{"formula": "cubic BaAsO₃", "sg": "Fm3̄m, no. 225", "xc": "MACE-MPA-0 (machine-learned potential)", "lowest optical phonon at the zone centre (negative if imaginary) [cm⁻¹]": -213.6}
{"formula": "AuPd2CuSn2", "sg": "P3m1", "xc": "HSE06", "lowest optical phonon at the zone centre (negative if imaginary) [cm⁻¹]": 40.75}
{"formula": "trigonal ordered Cd₀.₅Hg₀.₅S₀.₂₅Te₀.₇₅", "sg": "P3m1, no. 156", "xc": "PBEsol", "lowest optical phonon at the zone centre (negative if imaginary) [cm⁻¹]": 16.49}
{"formula": "monoclinic RbH₃Cu₂S₂O₁₀", "sg": "C2/m, no. 12", "xc": "SevenNet-0 (machine-learned potential)", "remark": "not the ground state", "lowest optical phonon at the zone centre (negative if imaginary) [cm⁻¹]": -375.1}
{"formula": "orthorhombic FePdPtAu₅", "sg": "Pmm2, no. 25", "xc": "r²SCAN", "remark": "not the ground state", "lowest optical phonon at the zone centre (negative if imaginary) [cm⁻¹]": 10.06}
{"formula": "trigonal TaNbInC", "sg": "P3̄m1, no. 164", "xc": "HSE06", "lowest optical phonon at the zone centre (negative if imaginary) [cm⁻¹]": 63.74}
{"formula": "hexagonal Nb₄Co₃", "sg": "P6/mmm, no. 191", "xc": "PBEsol", "lowest optical phonon at the zone centre (negative if imaginary) [cm⁻¹]": 108.5}
{"formula": "orthorhombic lanthanum orthochromite", "sg": "Imma, no. 74", "xc": "MACE-MPA-0 (machine-learned potential)", "lowest optical phonon at the zone centre (negative if imaginary) [cm⁻¹]": 79.80}
{"formula": "Tl2MgH4", "sg": "I4/mmm", "xc": "AM05", "lowest optical phonon at the zone centre (negative if imaginary) [cm⁻¹]": -71.87}
{"formula": "Ba2Ag2O2Se", "sg": "Immm", "xc": "MACE-MPA-0+D3(BJ) (machine-learned potential)", "lowest optical phonon at the zone centre (negative if imaginary) [cm⁻¹]": -39.41}
{"formula": "ordered W₀.₅Mo₀.₅S₁.₅Se₀.₅", "case": "atomically thin sheet, in-plane uniaxial ε = +1%, ⊥ shortest lattice translation", "xc": "PBEsol", "lowest optical phonon at the zone centre (negative if imaginary) [cm⁻¹]": 124.3}
{"formula": "tetragonal AuBGeS₄", "sg": "I4̄, no. 82", "xc": "PBEsol", "lowest optical phonon at the zone centre (negative if imaginary) [cm⁻¹]": 47.45, "mean electronic relative permittivity": 9.770, "long-wavelength refractive index (mean over directions)": 3.126}
{"formula": "monoclinic C₂H₈IN", "sg": "C2/m, no. 12", "xc": "r2SCAN+D3(BJ)", "lowest optical phonon at the zone centre (negative if imaginary) [cm⁻¹]": 40.43}
{"formula": "rhombohedral Ca₂BO₃F", "sg": "R3̄c, no. 167", "xc": "PBEsol", "lowest optical phonon at the zone centre (negative if imaginary) [cm⁻¹]": 22.05}
{"formula": "Sr4Rh3P", "sg": "Pmm2", "xc": "PET-OMat-S (machine-learned potential)", "lowest optical phonon at the zone centre (negative if imaginary) [cm⁻¹]": 33.81}
{"formula": "monoclinic dibarium trisilicate", "sg": "P2₁, no. 4", "xc": "r2SCAN+D3(BJ)-ATM", "lowest optical phonon at the zone centre (negative if imaginary) [cm⁻¹]": 54.15}
{"formula": "tetragonal ordered Sn₀.₅Ge₀.₅Si₂N₄", "sg": "I4̄, no. 82", "xc": "PET-OMat-S (machine-learned potential)", "lowest optical phonon at the zone centre (negative if imaginary) [cm⁻¹]": 151.1}
{"formula": "COTe", "sg": "R3m", "case": "at 2 GPa", "xc": "rVV10", "lowest optical phonon at the zone centre (negative if imaginary) [cm⁻¹]": 107.4}
{"formula": "MgSbTe2I", "sg": "C2/m", "xc": "PET-OMAD-S (machine-learned potential)", "lowest optical phonon at the zone centre (negative if imaginary) [cm⁻¹]": 29.69}
{"formula": "C5FeS5", "sg": "C2/c", "case": "at 6 GPa", "xc": "rVV10", "lowest optical phonon at the zone centre (negative if imaginary) [cm⁻¹]": 26.73}
{"formula": "cubic WGaI₆", "sg": "F4̄3m, no. 216", "xc": "HSE06", "lowest optical phonon at the zone centre (negative if imaginary) [cm⁻¹]": -62.26}
{"formula": "monoclinic TiNi₂Al₅", "sg": "P2/m, no. 10", "xc": "HSE06", "lowest optical phonon at the zone centre (negative if imaginary) [cm⁻¹]": -49.71}
{"formula": "trigonal Bi₃RuAl₂O₉", "sg": "P3̄m1, no. 164", "xc": "PBEsol", "lowest optical phonon at the zone centre (negative if imaginary) [cm⁻¹]": -205.7}
{"formula": "tetragonal SbPTe", "sg": "P4/nmm, no. 129", "xc": "rVV10", "lowest optical phonon at the zone centre (negative if imaginary) [cm⁻¹]": -340.2}